First-principles data

ReSTe [R3m] / PBE+D3(BJ) / elastic modulus C13 34.06 GPa / elastic modulus C33 65.39 GPa / elastic modulus C44 8.15 GPa / Poisson's ratio (Voigt–Reuss–Hill average) 0.311
CoNiSnSi [P4mm], -0.5% biaxial strain in the (001) plane / AM05 (remark: doubtful) / near-Fermi-level density of states (DOS, window half-width ≈ 0.2 eV) 0.553 states/eV per atom
4H-SiC, (112̄0) in-plane biaxial strain of +1.6%, no out-of-plane cell relaxation / GFN1-xTB (tight binding) / harmonic mean of the directional hole effective masses 0.991 m_0 / strain-induced change in total energy 8.869 meV per atom / mean in-plane stress σ∥ (positive = tensile) 7.630 GPa [measured: unstrained SiC (4H, P63mc): hole mass = 1 m_e (300 K)]
kappa-Fe3AlC [Pm-3m] / DFT (r2SCAN) (remark: doubtful; without LO-TO splitting) / top zone-centre optical mode 668 cm⁻¹